r2SCAN meta-GGA predicts that cubic Na₃SeH in Pm3̄m, #221 has a mean atomic volume of 18 Å^3/atom. AM05 gives the (10-10) surface of CaY2Cu6 in P6/mmm (18.8 Å film) a work function of 3.2 eV.